Calculated properties

At the r2SCAN level, Zr₂VZnN [P4/mmm] shows an average Bader charge of Zr of 1.37 e, an average Bader charge of V of 0.62 e, an average Bader charge of Zn of -1.31 e and an average Bader charge of N of -2.05 e.